Computed values

With rev-vdW-DF2, we obtain for OH(ads) on C$_{6}$H$_{6}$-precovered Mo(110) with a C$_{6}$H$_{6}$ areal density of 1.7 × 10^14 cm⁻² (slab area 1.75 × 10⁻¹⁴ cm² per cell) a shortest bond from adsorbate O to surface Mo of 2.15 Å and a O-H bond length within the adsorbate of 0.97 Å.